Computed values

a single Ag adatom on bare InP(110) by r2SCAN+rVV10 → shortest adatom–P bond length at the saddle point of the hop with the lowest activation energy 2.52 Å, elevation above the unadsorbed surface's outermost atom at the activated state of the easiest hop 0.49 Å, Bader charge at the saddle point of the lowest-barrier hop 0.01 e, absolute Hirshfeld spin moment of the adatom at the saddle point of the easiest hop 0.27 μ_B